Calculated properties

Compound & Symmetry & Theory & Remark & Result \\
\hline
YLuSc2In2O & Cmcm & DFT (PBEsol) & doubtful: it relaxed to a cell whose proportions differ from the given one's by over 8% & E_form -1.24 eV atom⁻¹ \\
LaIrRhAs2 & P4/nmm & MACE-MPA-0 (machine-learned potential) & - & C44 45.76 GPa; ν_VRH 0.354; polycrystalline P-wave velocity 4.278 km s⁻¹; vt (polycrystal) 2.033 km s⁻¹; Debye temperature ΘD from the average sound velocity 254.8 K \\